First-principles data

## trigonal La₄Si₂I₃ [P3̄m1]
r2SCAN+rVV10 results
density: 5.19 g/cm³
energy above competing phases: 19 meV/atom
cohesive energy: 4.73 eV/atom
states at Fermi level: 0.34 per eV per atom